First-principles data

compound; space group; case; method; remark; result
GeSi₃; P-4m2; Si-site Li, an ordered alloy, on the 2g site with 2 Si + 2 Ge neighbours at a mean 2.38 Å; HSE06; -; "Li–Si nearest-neighbour bond length for charge -2 2.35 Å; distance of the Li atom from the lattice site, charge -2 0.07 Å"
silicon (Si); Fd-3m; non-dissociated screw dislocation, Burgers vector 1/2⟨110⟩, line along ⟨110⟩, lowest core structure found, dipole array with cores 19 Å apart; r²SCAN; not checked against measurements; "coefficient of ln(R/r_c) in the elastic energy per unit length 0.483 eV/Å; excess volume per unit length, ΔV/L 2.1 Å³/Å"